First-principles data

2H-MoSe2 (P63/mmc) with Sn on 4.17% of the Mo sites (6.7×10²⁰ cm⁻³), bulk layered crystal, periodic array of neutral dopants, at the undoped r2SCAN+rVV10 lattice, no spin-orbit coupling by r²SCAN on r²SCAN+rVV10 geometries (remark: not checked against measurements) => VBM energy of the doped crystal relative to the pristine VBM, after alignment at the host cores -0.097 eV, valence-band-edge spectral weight after doping 65 %, Sn-projected weight of the valence-band edge 3.9 %, minority-minus-majority spin splitting of the valence band maximum (VBM) 0.100 eV, doping-induced conduction band edge shift (aligned at the host cores) 0.000 eV, unfolded spectral weight of the conduction band minimum 80 %
GaSb (F-43m) at 6.25% Si occupancy of the Sb site (1.1×10²¹ Si atoms per cm³), neutral dopants in a periodic supercell, lattice constants fixed at the undoped r2SCAN+rVV10 values, without SOC by LAK on r²SCAN geometries (remark: not checked against measurements) => VBM energy of the doped crystal relative to the pristine VBM, after alignment at the host cores 0.084 eV, valence-band-edge spectral weight after doping 99 %, Si-projected weight of the valence-band edge 2.6 %, doping-induced conduction band edge shift (aligned at the host cores) 0.082 eV, unfolded spectral weight of the conduction band minimum 99 %, percentage contribution of silicon to the conduction band minimum (CBM) 2.3 %
InAlP2 (P-4m2) with O on 1.56% of the P sites (3.4×10²⁰ cm⁻³), ordered alloy, periodic array of neutral dopants, at the undoped r2SCAN lattice, no spin-orbit coupling by r2SCAN meta-GGA (remark: not checked against measurements) => VBM energy of the doped crystal relative to the pristine VBM, after alignment at the host cores -0.019 eV, valence-band-edge spectral weight after doping 95 %, O-projected weight of the valence-band edge 0.2 %, minority-minus-majority spin splitting of the valence band maximum (VBM) 0.004 eV, doping-induced conduction band edge shift (aligned at the host cores) 0.040 eV, unfolded spectral weight of the conduction band minimum 95 %
2H-WSe2 (P63/mmc) with F on 2.08% of the Se sites (6.7×10²⁰ cm⁻³), bulk layered crystal, periodic array of neutral dopants, at the undoped r2SCAN+rVV10 lattice, site symmetry m, no spin-orbit coupling by r²SCAN on r²SCAN+rVV10 geometries (remark: not checked against measurements; another form is close in energy, and other methods may prefer it) => VBM energy of the doped crystal relative to the pristine VBM, after alignment at the host cores -0.005 eV, valence-band-edge spectral weight after doping 98 %, F-projected weight of the valence-band edge 0.2 %, minority-minus-majority spin splitting of the valence band maximum (VBM) 0.015 eV, doping-induced conduction band edge shift (aligned at the host cores) 0.008 eV, unfolded spectral weight of the conduction band minimum 93 %
I-substituted 2H-WS$_2$ (P63/mmc, 1% of S replaced, N_I = 3.7×10²⁰ cm⁻³), bulk layered host at its undoped r2SCAN+rVV10 lattice constants, regularly spaced neutral dopants, without spin-orbit effects by LAK on r²SCAN+rVV10 geometries (remark: not checked against measurements; its carriers are neither clearly free nor bound) => VBM energy of the doped crystal relative to the pristine VBM, after alignment at the host cores -0.012 eV, valence-band-edge spectral weight after doping 99 %, I-projected weight of the valence-band edge 0.1 %, minority-minus-majority spin splitting of the valence band maximum (VBM) 0.013 eV
AlAs (F-43m) at 6.25% Be occupancy of the Al site (1.4×10²¹ Be atoms per cm³), periodic dopants in the neutral charge state, lattice vectors of the r2SCAN-relaxed undoped host, spin-orbit effects omitted by TASK on r²SCAN geometries (remark: not checked against measurements) => VBM energy of the doped crystal relative to the pristine VBM, after alignment at the host cores 0.162 eV, valence-band-edge spectral weight after doping 98 %, Be-projected weight of the valence-band edge 1.3 %, doping-induced conduction band edge shift (aligned at the host cores) 0.138 eV, unfolded spectral weight of the conduction band minimum 100 %, percentage contribution of beryllium to the conduction band minimum (CBM) 2.0 %
HfS2 (P-3m1) with P on 1.04% of the S sites (3.1×10²⁰ cm⁻³), bulk layered host at its undoped r2SCAN+rVV10 lattice constants, regularly spaced neutral dopants, without spin-orbit effects by LAK on r²SCAN+rVV10 geometries (remark: not checked against measurements) => VBM energy of the doped crystal relative to the pristine VBM, after alignment at the host cores 0.008 eV, valence-band-edge spectral weight after doping 72 %, P-projected weight of the valence-band edge 3.9 %, minority-minus-majority spin splitting of the valence band maximum (VBM) -0.047 eV, doping-induced conduction band edge shift (aligned at the host cores) 0.009 eV, unfolded spectral weight of the conduction band minimum 99 %
GaSb (F-43m) with Sn on 6.25% of the Ga sites (1.1×10²¹ cm⁻³), periodic array of neutral dopants, at the undoped r2SCAN+rVV10 lattice, no spin-orbit coupling by LAK on r²SCAN geometries (remark: not checked against measurements) => VBM energy of the doped crystal relative to the pristine VBM, after alignment at the host cores -0.065 eV, valence-band-edge spectral weight after doping 99 %, Sn-projected weight of the valence-band edge 1.6 %, doping-induced conduction band edge shift (aligned at the host cores) -0.095 eV, unfolded spectral weight of the conduction band minimum 96 %, percentage contribution of tin to the conduction band minimum (CBM) 4.9 %